DFT results

| crystal | space group | functional | remark | barrier to splitting gaseous H2 in r2SCAN [eV] | transition-state energy for splitting H2 in r2SCAN [eV] | energy of H2's fragments side by side in r2SCAN [eV] |
|---|---|---|---|---|---|---|
| wurtzite gallium(III) arsenide(21-30) surface | P6₃mc | r²SCAN | on (21−30), next to As and Ga | 0.82 | 0.82 | -0.22 |